Computed values

We ran r²SCAN on cubic Ru3Ge2 (space group P4132, #213) and found that its formation energy is 0.28 eV/atom.